formula & space group & case & theory & remark & result \\
\hline
Al$_{2}$O$_{3}$/Si(001) stack & - & O atom (bonded to 3 Al at 1.79 to 1.98 Å; 2.0 Å from the defect's centre; 2.5 Å into the amorphous Al2O3 from the interface) at an O vacancy (charge +2; 3.8 Å into the amorphous Al2O3 from the interface) in a stack & DFT-HSE06 & one small model of the interface; includes a wider rearrangement of the stack; an unsure alignment & ground-state intrinsic atomic orbital (IAO) charge on the oxygen atom -0.89 e \\
clean Al(111) surface & - & N atom (in NH2; bonded to 2 H, and to 2 Al of the surface; one of 2 alike) of the adsorbed product of the step N2H4 → NH2* + NH2* (N2H4 dissociates at its N-N bond), θ = 0.91 nm⁻² & r2SCAN ΔSCF on r2SCAN+rVV10 geometries & not checked against measurements; the product may have lower forms & E$_{B}$(N 1s) + Φ(adsorbate-free surface) − E$_{B}$(N 1s, N bonded to 2 H and N in N$_{2}$H$_{4}$ gas) -3.02 eV; initial-state component of the N 1s binding-energy shift with respect to N bonded to 2 H and another N in the free N$_{2}$H$_{4}$ molecule (vacuum-referenced by adding the adsorbate-free surface's work function) 0.69 eV; screening contribution to the N 1s binding energy shift with respect to N bound to 2 H and N in gaseous N$_{2}$H$_{4}$ (adsorbate-free surface work function added) -3.71 eV \\
h-boron nitride & P6$_{3}$/mmc & pair made of substitutional C on the B site and H at an interstitial site, at the measured lattice, charge +1, spin 1/2, about C3v symmetry, nucleus: B with 3 N at 1.44 to 1.47 Å, 2.37 Å from the atom with the most spin, mean of 3 alike & r2SCAN on HSE06 geometries & this charge is never the stable one; in a test radical the isotropic part was over 25% off the all-electron value & isotropic hyperfine parameter a for ¹¹B -3.23 MHz; A$_{dip}$(¹¹B) (A∥ = A$_{iso}$ + 2A_dip) 0.73 MHz \\
tetragonal ordered In$_{0.5}$Al$_{0.5}$P & P$\bar{4}$m2 & Ru at an interstitial site, dopant-favourable growth limit, μ_Ru − μ_Ru(elemental) = -0.72 eV & r2SCAN with HSE06 band edges & a lower state may be missing; the defect may not keep this charge in a larger cell; an unsure finite-size correction; not checked against measurements & defect formation energy of the +3 charge state for E$_{F}$ at the valence band edge 2.57 eV \\
wurtzite aluminum nitride & P6$_{3}$mc & pair made of substitutional Si on the Al site and substitutional Ti on the Al site, charge -1, spin 3/2, about C1 symmetry, nucleus: Al with 4 N at 1.84 to 1.95 Å, 2.9 Å from the atom with the most spin & DD-PBE0 on HSE06 geometries & the isotropic part lacks core polarization & a$_{iso}$(²⁷Al) 1.23 MHz; ²⁷Al dipolar hyperfine coupling b (A$_{∥}$ = a$_{iso}$ + 2b) 2.49 MHz \\
bimolecular gas-phase abstraction step CH$_{3}$ + SiCl(CH$_{3}$)$_{3}$ → CH$_{3}$Cl + Si(CH$_{3}$)$_{3}$ & - & - & CCSD(T)//ωB97X-D3(BJ) & the same calculation in ωB97M-V missed its lab check on activation energies & 298 K activation enthalpy for the doublet channel measured from the separated-reactant asymptote 167.9 kJ/mol \\
transition state of the gas-phase abstraction Rh(EtCp)(chd) + OH → Rh(cyclo[C(CH2CH2)CHCHCHCH])(chd) + H2O & - & doublet path; chd: 1,3-cyclohexadiene & ωB97X-D3(BJ) & - & breaking carbon–hydrogen bond distance 1.21 Å; Mayer bond order of the breaking C–H bond 0.69; incipient O–H bond distance 1.33 Å; Mayer bond order of the developing oxygen–hydrogen bond 0.38 \\
hydroxylated (101) face of α-cristobalite SiO$_{2}$ with 4.9 OH nm⁻² present as single silanols & - & band of the rock of CH3 bonded to Si (the highest in wavenumber of 3 such; 3 modes per cell) at the reacting site before the step O-SiMe3* + ZrCp(NMe2)3 → O-Zr(C5H5)(NMe2)2* + SiMe3(NMe2) (earlier: SiMe3(NMe2) binds at O-H and loses NMe2 as HNMe2), A$_{cell}$ = 1.6 nm² & r2SCAN+rVV10 & such values missed their lab check in r2SCAN+rVV10 & harmonic freq. (intensity-weighted avg.) 858 cm⁻¹; harmonic frequency with H replaced by D 751 cm⁻¹ \\
gaseous MoH(C6H6)(CH3O)(CO)2 & - & - & ωB97X-D3(BJ) & - & magnitude of the dipole moment 4.93 D \\
bare Rh(111) & - & ordered monolayer of the carboxylic acid C13H10O2 (R-COOH → RCOO* + ½ H2, R = biphenyl-4-yl), 4.6 molecules per nm², 2 per cell & rev-vdW-DF2 & this kind of calculation missed its lab check & SAM thickness (uncoated surface's top atom to molecules' top atom, H atoms excluded) 11.3 Å \\
amorphous In-Ga mixed oxide with a molar In-to-Ga ratio of 2:1 & - & O atom (bonded to 3 In and 1 Ga; 3.58 Å from the defect) at interstitial H (charge -1; as a hydroxyl; nearest metals Ga at 2.5 Å, In at 2.6 Å, In at 2.7 Å, Ga at 2.8 Å and In at 3.5 Å) & DFT-r2SCAN & such values missed their lab check; a learned potential made the glass; it may ionize in a larger cell; metals trap two of the electrons, and in HSE06 such forms are almost never as stable as charge +1 & ¹⁷O quadrupole coupling C_Q (eQV_zz/h) 3.63 MHz; EFG tensor asymmetry 0.45 \\
β-Si$_{3}$N$_{4}$(0001) slab capped with 6.0 OH/nm² and 6.0 NH/nm² & - & etch step (*N)Si(OH)3 + H2O(g) → *NH + Si(OH)4(g) (H2O breaking the last Si-N back bond; once the site has reacted with 2 H2O), 1.50 nm² slab model & r2SCAN+rVV10 & this method missed its lab check on barriers; the reference surface relaxed to a lower form; the surface is metastable, as it has a lower form & E$_{a}$ (from the adsorbed state) 1.85 eV; TS energy relative to isolated reactants 1.17 eV; ΔE‡_rev (adsorbed products → TS) 2.38 eV \\
amorphous Ga-Zn mixed oxide with a molar Ga-to-Zn ratio of 5:1 & - & Ga atom (bonded to 4 O; 3.74 Å from the defect) at an O vacancy holding one H (charge +1; as H on metal; the missing O was bonded to 3 Ga; nearest metals Ga at 1.9 Å, Ga at 2.0 Å, Ga at 2.3 Å, Ga at 3.4 Å and Ga at 3.4 Å) & HSE06 on r2SCAN geometries & such values missed their lab check; a learned potential made the glass & gallium-71 quadrupolar coupling C_Q 12.5 MHz \\
the transition state of the gas-phase addition WOF4 + SiH3N(CH3)2 → W(N(CH3)2)(SiH3O)F4 & - & singlet path & ωB97X-D3(BJ) & - & breaking silicon–nitrogen bond distance 2.03 Å; Mayer bond order of the breaking Si–N bond 0.56; incipient W–N bond distance 2.13 Å; Mayer bond order of the developing tungsten–nitrogen bond 0.69; incipient Si–O bond distance 1.85 Å; Mayer bond order of the developing silicon–oxygen bond 0.64 \\
non-crystalline Al$_{2}$O$_{3}$ carrying 7.2 OH per nm² of surface & - & Cl atom (bonded to Mo; accepting 2 H bonds from O; one of 4 alike) of intact adsorbed MoCl5, θ = 0.90 nm⁻² & r2SCAN ΔSCF on r2SCAN+rVV10 geometries & its lab check passed, but had no case like this; one small patch, and a learned potential made the glass; the surface is metastable, as it has a lower form & binding energy E$_{b}$ of the chlorine 2p3/2 level with respect to the vacuum level of the surface without adsorbates (calibrated to one measured line) 203.77 eV \\
GaAs & F-43m & Si on As's site at the perfect screw dislocation, Burgers vector 1/2⟨110⟩, line along ⟨110⟩, core structure: glide set, reconstructed with a double period, one defect per 16.0 Å of line & DFT-r2SCAN & not checked against measurements & +1/-1 charge-state transition energy at the dislocation core, referenced to the bulk valence band edge 0.20 eV \\
diamond cubic silicon & Fd$\bar{3}$m & pair made of a S substitutional and a Se substitutional, most favourable atomic arrangement for each defect charge & DD-r2SCAN & - & charge-state transition level (2+/+) referenced to the VBM 0.68 eV; d(E$_{T}$ − E$_{V}$)/dp, +2/+1 level -8 meV/GPa; rate of change with pressure of E$_{C}$ − E$_{T}$ for the (+2/+1) level -9 meV/GPa \\
O vacancy with added NH near the interface of amorphous SiO$_{2}$ on single-layer MoS$_{2}$ & - & at a depth of 1.8 Å in amorphous SiO$_{2}$ from interface 1 & r2SCAN+rVV10 & one site in one model; shallow levels aren't counted & q (stable for all E$_{F}$ in the 1L-MoS$_{2}$ gap) 0.00 e \\
orthorhombic Lu$_{2}$Ni$_{2}$Al & Immm & - & LAK & not checked against measurements & Fermi surface area (both spin channels included) 22.4 Å⁻²; Fermi velocity averaged over the Fermi surface 5.43 ×10⁵ m/s; DOS at E$_{F}$ 0.494 states/(eV atom) \\
clean monoclinic ZrO$_{2}$($\bar{1}$11) surface & - & surface O atom (bonded to 2 Zr, and to Zr of the adsorbate; 0.1 Å above the adsorbate-free surface's top heavy atom) beside intact adsorbed Zr(NEtMe)4, θ = 0.75 nm⁻² & HSE06 ΔSCF on r2SCAN+rVV10 geometries & its lab check passed, but had no case like this & binding energy E$_{b}$ of the oxygen 1s level with respect to the vacuum level of the surface without adsorbates (calibrated to one measured line) 534.54 eV; ΔBE(O 1s) vs. the substrate peak -0.64 eV \\
a-InGaZnO (In:Ga:Zn = 2:1:2) & - & O atom (neighbours Zn at 1.88 Å (which has 3 O), In at 2.01 Å (4 O), In at 2.08 Å (6 O); 2.96 Å from the defect) at an O vacancy holding one H (charge +1; as H on metal; the missing O was bonded to 1 In, 1 Ga and 1 Zn; nearest metals Ga at 1.9 Å, Zn at 2.2 Å, Zn at 2.7 Å, In at 3.0 Å and Ga at 3.7 Å) & r2SCAN ΔSCF & not checked against measurements; a learned potential made the glass; without the cell's charged background, about 0.2 eV higher per unit of positive charge & O 1s core-level shift (CLS) from the mean O binding energy in the pristine film -0.06 eV \\
Au_5 cluster supported on a MoTe$_{2}$ monolayer & - & unreacted with the surface & rev-vdW-DF2 & the same calculation in r2SCAN+rVV10 missed its lab check; the program warned about an electronic state; the flat form isn't level & E$_{upright}$/heaped − E$_{flat}$ 0.05 eV \\
amorphous In-Zn oxide (In:Zn = 5:1) & - & O atom (bonded to 4 In; 3.29 Å from the defect) at interstitial H (charge -1; as a hydroxyl; nearest metals In at 2.5 Å, In at 2.5 Å, In at 2.6 Å, In at 2.9 Å and In at 2.9 Å) & DFT-r2SCAN & such values missed their lab check; a learned potential made the glass; the structure isn't a minimum in HSE06; it may ionize in a larger cell; metals trap two of the electrons, and in HSE06 such forms are almost never as stable as charge +1; includes a lasting rearrangement of the glass & ¹⁷O quadrupole coupling C_Q (eQV_zz/h) 1.24 MHz; EFG tensor asymmetry 0.81 \\
monoclinic hafnium oxide & P2$_{1}$/c & pair made of substitutional Ti on the Hf site and substitutional Zr on the Hf site, charge -1, spin 1/2, about C1 symmetry, nucleus: O with 2 Hf at 2.03 to 2.04 Å and 1 Ti at 2.06 Å, 2.06 Å from the atom with the most spin & r2SCAN on HSE06 geometries & in a test radical the isotropic part was over 25% off the all-electron value & ¹⁷O Fermi contact term 2.90 MHz; axial component of the ¹⁷O hyperfine tensor, (A∥ − A$_{iso}$)/2 -1.16 MHz \\
the reaction CHCHCHC* + O* → CCHCHC* + OH* on Pt(111) & - & - & RPBE//rev-vdW-DF2 & - & activation energy relative to the separately adsorbed reactants 1.58 eV \\
vacant Ge site near the boundary between HfO$_{2}$ and a Ge(001) substrate & - & in Ge, d = 4.7 Å from interface 1 (top Ge(001) face/HfO$_{2}$), site CN = 4 (Ge) & HISS & one site in one model; one charge is only metastable; not converged with the cell's size; the same calculation in HSE06 missed its lab check & energy of the -3/-4 charge transition level above the valence-band maximum of germanium 1.30 eV \\
Ca/W co-substituted ZrO$_{2}$ (monoclinic, P21/c) with cation fractions of 3.12% and 3.12%, respectively & - & cell and ions relaxed to zero stress, single Zr$_{30}$CaWO$_{64}$ SQS cell & r2SCAN+rVV10 & not checked against measurements & E − E_Pca2_1 -29.4 meV per formula unit \\
O vacancy near the interface of a-Al$_{2}$O$_{3}$ on In$_{2}$O$_{3}$(001) in the bixbyite (Ia-3) structure & - & distance to interface 1 = 3.0 Å, in a-Al$_{2}$O$_{3}$, Al coordination number 3 & DFT-HSE06 & one site in one model & net magnetic moment (spin only) in charge state +1 1 Bohr magnetons; shortest Al-Al distance across the vacancy in charge state +1 2.99 Å; largest local magnetic moment by Hirshfeld analysis, on Al, charge state +1 0.30 Bohr magnetons \\
the reaction Al(C2H5)Cl* → AlCl* + C2H5* on Al-terminated Ni2Al3(10-11) & - & - & rev-vdW-DF2 & this method puts whole depositions too far uphill & energy change of the surface reaction, each species adsorbed on its own -0.42 eV \\
Ce-doped MgZnO$_{2}$ (Pmc2₁), 12.5% Ce_Mg, 2.6×10²¹ cm⁻³ & - & ordered alloy, periodic dopants in charge state q = 0, undoped lattice parameters from r2SCAN, w/o SOC & LAK on r2SCAN geometries & not checked against measurements & cerium character of the conduction band edge 5.5 %; E$_{c}$(minority spin) − E$_{c}$(majority spin) 0.045 eV \\
orthorhombic Mo$_{2}$C (dimolybdenum carbide) & Pbcn & S at a vacancy trap on the Mo sublattice, V_Mo-trapped S, 4 Mo/2 C coordination, host C relaxed away from lattice sites, V_Mo formation counted, S delivered by H$_{2}$S with H$_{2}$ evolved, pure Mo reference & RPBE on rescaled r2SCAN geometries & not checked against measurements & solution energy without ZPE correction 3.06 eV; solution energy E$_{sol}$ with r²SCAN ZPE 2.98 eV \\
a-InGaZnO (In:Ga:Zn = 10:1:1) & - & In atom (bonded to 6 O; 3.25 Å from the defect) at interstitial H (charge -1; as a hydroxyl; nearest metals In at 2.4 Å, In at 2.5 Å, In at 2.7 Å, In at 2.9 Å and Ga at 3.2 Å) & LAK on r2SCAN geometries & such values missed their lab check, which had only other elements; a learned potential made the glass; it may ionize in a larger cell; metals trap two of the electrons, and in HSE06 such forms are almost never as stable as charge +1; includes a lasting rearrangement of the glass & ¹¹⁵In quadrupole coupling C_Q (eQV_zz/h) 178 MHz \\